First-principles data

The reaction S-S + HF → S-F + H-S of one molecule with one S-S bond in amorphous GeS2 (at one 2.06 Å bond picked for a low transition state, with the attacked S bonded to 2 S, and the leaving S to 1 S and 1 Ge at an angle of 96° to the bond, before the molecule comes) was studied in r²SCAN+rVV10 (remark: a learned potential made the glass), where its Bader charge on S at the site of attack equals 0.02 e and its partial charge (Bader) on the leaving S equals -0.35 e.